Simulation summary

Calculations on TcICl<sub>3</sub> (Cc, No. 9) with r2SCAN+rVV10 yield a Tc-projected spin moment magnitude from a calculation with spin-orbit coupling of 1.80 μ_B.

Calculations on ZrVI6 (P-31m) with hybrid DFT (HSE06) yield a calculated VBM–CBM gap of 2.18 eV.

With r2SCAN shifted to the HSE06 gap, we obtain for BiSmCaSrO<sub>6</sub> (P-1, No. 2) a n(0) of 2.00, a high-frequency relative permittivity of 3.99, a refractive index at a wavelength of 589 nm of 2.06, a long-wavelength Δn of 0.030, a birefringence (λ = 589 nm) of 0.032 and a V<sub>d</sub> of 23.

With DFT (r2SCAN), we obtain for BiGaPt<sub>6</sub> (P4/mmm, No. 123) a calculated band gap in the presence of spin-orbit coupling of 0.00 eV.